Formula & Symmetry & Case & Functional & Result & observed \\
\hline
Nb3MoN4 & P-6m2 & - & GGA-PBEsol & volume 10 Å3/atom & - \\
rocksalt niobium(IV) carbide & Fm$\bar{3}$m & -0.75% uniaxial deformation along [001] & MEAM (force field) & strain-induced change in total energy 0.872 meV atom⁻¹; uniaxial tensile stress (negative in compression) -3.169 GPa & - \\
211 MAX phase Nb$_{2}$AlC & - & - & r²SCAN & density of states within about 0.2 eV of the Fermi energy 0.367 states/eV per atom & - \\
rock-salt CaO & Fm-3m & - & GGA-PBEsol & modulus of rigidity (Hill average) 80.12 GPa; E$_{Hill}$ 195.3 GPa; elastic constant C$_{11}$ 230.0 GPa; elastic constant C$_{12}$ 58.69 GPa; elastic constant C$_{44}$ 76.62 GPa; highest Gamma-point phonon wavenumber of the calculated cell 385.8 cm-1 & shear modulus = 81.12 GPa (rock salt, single crystal, 298 K, Hill average from single-crystal constants, ultrasonic pulse), Young's modulus = 200 GPa (ceramic), C11 = 221.89 GPa (rock salt, 298 K, sound velocities), C12 = 62.4 GPa (B1, single crystal, 295 K), C44 = 83 GPa \\
YScAlN$_{3}$ & P3m1 & - & PBE+SOC & electron band mass 0.28 m0 & - \\
Hf2Ni2SnGe & P-4m2 & - & HSEsol & calculated E$_{gap}$ 0.6 eV & - \\
In$_{2}$SbAs & P$\bar{4}$m2 & - & GGA-PBEsol & ρ$_{calc}$ 5.638 g cm⁻³; average nearest-neighbor distance 2.703 Å; As–neighbour distance averaged over the 4 closest atoms 2.672 Å; Sb–neighbour distance averaged over the 4 closest atoms 2.794 Å & - \\
zirconium disilicide & Fddd & - & GGA-PBEsol & ρ$_{calc}$ 5.036 g cm⁻³; average nearest-neighbor distance 2.643 Å; length of lattice vector a 5.066 Å; b-axis length 8.604 Å; c-axis lattice parameter 8.920 Å; avg. NN distance at the Zr site (10 neighbors) 2.814 Å & ZrSi2 (C49, Cmcm): density = 4.91 g/cm³ (calculated from X-ray cell) \\